Simulation summary

r2SCAN on HSE06 geometries gives the Ge–vacancy pair in diamond cubic Si [Fd-3m] (charge -1, spin 3/2, about C3v symmetry, nucleus: Ge with 3 Si at 2.44 Å, part of the defect, 3.43 Å from the atom with the most spin) (remark: the ground state is unsure) a net spin on the atom (in its Voronoi cell) of 0.280 electrons.